First-principles data

Within SOGGA11, Al-site Zn (14-fold site) in orthorhombic Al2CuIr (Cmme) (1 of 24 replaced) is found to have a density of states within about 0.4 eV of the Fermi level of 0.062 states/eV per atom.
Within hybrid DFT (HSE06), tetragonal Co2IrTi (P4/mmm) is found to have a density of states within about 0.4 eV of the Fermi level of 0.524 states/eV per atom.
A neutral vacancy on the Pd sublattice (next to 12 Au) in monoclinic Au7Pd3 (C2/m) (30 atoms/cell) was studied in r2SCAN+SOC, where its density of states within about 0.4 eV of the Fermi level equals 0.366 states/eV per atom.
Within DFT (r2SCAN), As-site S in tetragonal Ag4BaAs2 (P4_2/mnm) (1 of 8 replaced) is found to have a density of states within about 0.4 eV of the Fermi level of 0.198 states/eV per atom.
HfTa3Pt4Si4 (Pm) was studied in hybrid DFT (HSE06), where its density of states within about 0.4 eV of the Fermi level equals 0.374 states/eV per atom and its energy of mixing from HfPtSi and TaPtSi in the Pnma structure equals 7.179 meV/atom.
Within MS0, Nb-site Hf in hexagonal Al3PdNb2 (P6_3/mmc) (1 of 12 replaced) is found to have a density of states within about 0.4 eV of the Fermi level of 0.453 states/eV per atom.
Within DFT (r2SCAN), a neutral Ti-on-In antisite defect in hexagonal In3Rh2Ti3 (P-62m) (24 atoms/cell) is found to have a density of states within about 0.4 eV of the Fermi level of 0.753 states/eV per atom.
Within DFT (PBEsol), cubic AgPt4Ca (F-43m) is found to have a density of states within about 0.4 eV of the Fermi level of 0.540 states/eV per atom.
A neutral vacancy on the Fe sublattice (site 2 of 3) in tetragonal CoFe3 (I4/mmm) (32 atoms/cell) was studied in r2SCAN+rVV10, where its density of states within about 0.4 eV of the Fermi level equals 0.477 states/eV per atom, its spin polarisation near the Fermi level equals -45.97 %, its net spin moment of the cell equals 76.04 μB and its largest spin moment on one atom equals 2.921 μB.
A neutral vacancy on the La sublattice in trigonal Sn2Al3CoLa3 (P31m) (27 atoms/cell) was studied in DFT (LDA), where its density of states within about 0.4 eV of the Fermi level equals 0.573 states/eV per atom.
Within hybrid DFT (HSE06), a neutral C interstitial in trigonal CrMo3Ta2C6 (P3m1) (48 atoms/cell) is found to have a density of states within about 0.4 eV of the Fermi level of 0.271 states/eV per atom.
Within DFT (PBEsol), MnFeAu4Pd3 (Cm) is found to have a density of states within about 0.4 eV of the Fermi level of 0.568 states/eV per atom, a spin polarisation near the Fermi level of -44.96 %, a largest spin moment on one atom of 3.949 μB and an energy of mixing from Mn2Au4Pd3 and Fe2Au4Pd3 in the C2/m structure of -2.828 meV/atom.
monoclinic NiPd3Co2Fe2 (P2/m) was studied in DFT (r2SCAN), where its density of states within about 0.4 eV of the Fermi level equals 0.669 states/eV per atom, its spin polarisation near the Fermi level equals -62.16 % and its largest spin moment on one atom equals 3.250 μB.
Within DFT (r2SCAN), monoclinic Ni8Y3Mg (Cm) is found to have a density of states within about 0.4 eV of the Fermi level of 0.759 states/eV per atom.
Within hybrid DFT (HSE06), RuIr3 (P4/mmm) is found to have a density of states within about 0.4 eV of the Fermi level of 0.719 states/eV per atom.
Within DFT (PBEsol), Hf-site Ti in cubic HfSb (P2_13) (1 of 16 replaced) is found to have a density of states within about 0.4 eV of the Fermi level of 0.424 states/eV per atom.
Sb substituting for Cu in Ba2CuZnO4 (P4/mmm) (1 in 4) was studied in hybrid DFT (HSE06), where its density of states within about 0.4 eV of the Fermi level equals 0.215 states/eV per atom.
Within DFT (PBEsol), a neutral Pt-on-Mg antisite defect in tetragonal Pt2Mg (I4_1/amd) (24 atoms/cell) is found to have a density of states within about 0.4 eV of the Fermi level of 0.569 states/eV per atom.
orthorhombic FeRuP2 (Pmc2_1) was studied in optB86b-vdW, where its density of states within about 0.4 eV of the Fermi level equals 0.486 states/eV per atom, its spin polarisation near the Fermi level equals -9.64 % and its largest spin moment on one atom equals 0.153 μB.
Hg substituting for Al (site 4 of 4) in Al4N2PAs (R3m) (1 in 16) was studied in DFT (r2SCAN), where its density of states within about 0.4 eV of the Fermi level equals 0.084 states/eV per atom.
Within DFT (r2SCAN), a neutral Si vacancy (next to 2 Mo, 6 Si, 2 Ta and 2 Ti) in TiMo2TaSi4 (Pmm2) (32-atom cell) is found to have a density of states within about 0.4 eV of the Fermi level of 0.497 states/eV per atom.
Within r2SCAN+D3(BJ), Sr-site Re in infinite-layer CuSrO2 (P4/mmm) (1 of 8 replaced) is found to have a density of states within about 0.4 eV of the Fermi level of 0.169 states/eV per atom and a spin polarisation near the Fermi level of -16.86 %.
tetragonal Ga2Au2YBa7 (I4/mmm) (pair in the close arrangement) was studied in hybrid DFT (HSE06), where its density of states within about 0.4 eV of the Fermi level equals 0.819 states/eV per atom.
Within DFT (PBEsol), tetragonal Al3SrSi (I4mm) is found to have a density of states within about 0.4 eV of the Fermi level of 0.392 states/eV per atom.
Within hybrid DFT (HSE06), neutral B at an interstitial site in tetragonal AlTa4Si (P4/mcc) (24 atoms/cell) is found to have a density of states within about 0.4 eV of the Fermi level of 0.421 states/eV per atom.
A neutral vacancy on the Cu sublattice in monoclinic CuRuSrO5 (C2/c) (32 atoms/cell) was studied in optB88-vdW, where its density of states within about 0.4 eV of the Fermi level equals 0.627 states/eV per atom.
Within DFT (r2SCAN), Ta-site Ni (site 1 of 2) in 4Hb-TaS2 (with 8.33% nickel) is found to have a density of states within about 0.4 eV of the Fermi level of 0.375 states/eV per atom, a spin polarisation near the Fermi level of -10.08 % and a largest spin moment on one atom of 1.264 μB.
Within DFT (r2SCAN), a neutral Zr vacancy in ScZr2Zn3 (P4/mmm) (24-atom cell) is found to have a density of states within about 0.4 eV of the Fermi level of 0.759 states/eV per atom.
Pd substituting for Rh in V4Rh4Co (I4/mmm) (1 in 12) was studied in r2SCAN+SOC, where its density of states within about 0.4 eV of the Fermi level equals 1.034 states/eV per atom.
hexagonal IrRu (P-6m2) was studied in hybrid DFT (HSE06), where its density of states within about 0.4 eV of the Fermi level equals 0.698 states/eV per atom.
Within TASK, In-site Tl in tetragonal BiIn2Ti5 (I4/mmm) (1 of 8 replaced) is found to have a density of states within about 0.4 eV of the Fermi level of 0.746 states/eV per atom.
Within mBEEF, neutral N at an interstitial site in tetragonal Ir8Mn (I4/mmm) (27 atoms/cell) is found to have a density of states within about 0.4 eV of the Fermi level of 0.864 states/eV per atom, a spin polarisation near the Fermi level of 12.55 %, a net spin moment of the cell of 5.108 μB and a largest spin moment on one atom of 3.204 μB.